Calculated properties

r²SCAN predicts that Ag at the Σ13 (431)[-111] symmetric tilt grain boundary in bcc Mo (substituting for Mo, 0.99 solute atoms per nm²) has a d<sub>min</sub>(Ag-Mo) of 2.75 Å, a net Bader charge of the Ag solute atom of -0.46 e and an increase in normal expansion over the pure, solute-free grain boundary of 0.01 Å.